{"compound": "the reaction N2O* → NO* + N* on Ir(111) precovered with 1.9 (EtCp) per nm²", "system": "1.61 nm² cell", "method": "harmonic transition-state theory on r2SCAN+rVV10//rev-vdW-DF2", "remark": "the same calculation in rev-vdW-DF2 missed its lab check on clean surfaces' barriers", "lg(k_fwd/s⁻¹) at 200 °C": 5.9, "lg(k_fwd/s⁻¹) at 300 °C": 7.2, "lg(k_fwd/s⁻¹) at 400 °C": 8.2, "common logarithm of the reaction probability per surface collision from the gas phase at 300 °C, layer blocking not included": -0.4}
{"compound": "clean Ge(100)-p(2×2) with buckled dimers", "system": "Al atom (bonded to 3 C, and to 2 Ge of the surface) of intact adsorbed AlMe3, 0.78 nm⁻² coverage", "method": "PBEsol ΔSCF on r2SCAN+rVV10 geometries", "remark": "not checked against measurements; at best metastable, as a reacted form is lower", "Al 2p3/2 binding energy shift relative to Al bonded to 3 C in gas-phase trimethylaluminum [eV]": -1.08}
{"compound": "H adatom on Si-terminated PtSi(011) (axes b < a < c) at an Si precoverage of 15.8 nm⁻²", "system": "surface cell area 1.58 nm²", "method": "rev-vdW-DF2", "remark": "the surface itself rearranges; the layer rearranges into a lower form than its reference; an adsorbed state may be short-lived; the search may have missed a lower arrangement of the layer", "d_min(H–Si), adsorbate H to surface Si [angstrom]": 1.50}
{"compound": "monolayer ZrS2 on a polar monolayer of α-In2Se3-type In2Te3", "system": "2×2 on √3×√3 cells, rotated by 30°, the polar layer strained to fit, the polar layer's dipole away from ZrS2, which lies on its sixfold side", "method": "optB86b-vdW", "remark": "not checked against measurements", "VB edge position relative to E_vac on the upper side [eV]": -5.678, "EC − E_vac,top [eV]": -5.496}
{"compound": "gas-phase ion-pair formation e⁻ + Se(NEt2)(OH) → Se(NEt2)⁺ + OH⁻ + e⁻", "method": "B2GP-PLYP-D3(BJ)//ωB97X-D3(BJ)", "remark": "not checked against measurements", "thermochemical threshold at 0 K [eV]": 8.17}
{"compound": "isolated Zn adatom at the B-type step (triangular microfacet) on Pd(111)", "method": "transition-state theory on PBEsol", "remark": "the same calculation in r2SCAN+rVV10 missed its lab check on barriers; the program warned about an electronic state", "terrace hopping rate per path at 25 °C [s⁻¹]": 1.7e+10, "terrace hopping rate per path at 100 °C [s⁻¹]": 4.5e+10}
{"compound": "adsorbed Co(CO)3(NO) on Co/Si-terminated CoSi2(110)", "method": "detailed balance with unit sticking on r2SCAN+rVV10//rev-vdW-DF2", "remark": "the same calculation in rev-vdW-DF2 missed its lab check on binding energies; a bond is so stretched that an adsorbate may be little more than its pieces; a ligand is bound by another atom than usual", "log10(kd/s⁻¹) for desorption at 200 °C": -10.4, "log10(kd/s⁻¹) for desorption at 300 °C": -5.3, "log10(kd/s⁻¹) for desorption at 400 °C": -1.7}
{"compound": "six-coordinate site of α-AlF3(01-12)", "system": "ligand transfer F* + TiCl4 → Cl* + TiFCl3, which hands Cl to a top Al atom (originally bonded to 6 F; already with 1 Cl in place of as many F), 1.92 nm² surface cell", "method": "r2SCAN+rVV10", "remark": "the ligand ends on another atom", "Cl-Al distance after reaction between the atoms meant to be bonded [angstrom]": 4.62}
{"compound": "W adsorbed on the Si-terminated (112) surface of tetragonal WSi2 with 4.8 preadsorbed I atoms per nm²", "system": "surface cell area 1.24 nm²", "method": "rev-vdW-DF2", "q_ads (Bader) [e]": 0.27, "adsorption-induced work function shift Δφ [eV]": -0.18, "ω_max of the adsorbate (harmonic) [cm⁻¹]": 176}
{"compound": "gaseous ZnPh", "system": "name: phenylzinc", "method": "binary-encounter-Bethe (BEB) theory on G0W0 levels//ωB97X-D3(BJ)", "remark": "not checked against measurements", "total electron-impact ionization cross section at 50 eV [Å²]": 16.7, "total electron-impact ionization cross section at 70 eV [Å²]": 17.5, "total electron-impact ionization cross section at 100 eV [Å²]": 17.1, "total electron-impact ionization cross section at 200 eV [Å²]": 13.8, "total electron-impact ionization cross section at 500 eV [Å²]": 8.41, "total electron-impact ionization cross section at 1000 eV [Å²]": 5.24}
{"compound": "clean W(110)", "system": "ordered monolayer of the phosphonic acid C6H2F5O3P (R-PO(OH)2 → RPO3H* + ½ H2, R = pentafluorophenyl), areal density 4.04 nm⁻², 2-molecule supercell", "method": "optB88-vdW on rev-vdW-DF2 geometries", "remark": "not checked against measurements; noisy by about 0.05 eV", "bare-surface work function Φ0 [eV]": 5.07}
{"compound": "zero-bias junction of FE Hf0.5Zr0.5O2(001) (Pca2_1) with Ti-terminated TiN(111) on both sides", "system": "8 cation planes thick, ordered alloy, rock-salt TiN strained to fit the film, abrupt single-domain model, polarization counted from cubic fluorite, polarized from bottom to top, with one added O atom in the top electrode, one per 79 Å², neutral cell", "method": "PBEsol with a finer k-mesh on r2SCAN+rVV10 geometries", "remark": "not checked against measurements; an electrode reconstructed; the defect may be spread over several sites; the film became distorted at an interface", "uncorrected E_form of the added O (reference O2, 0 K) [eV]": -4.64}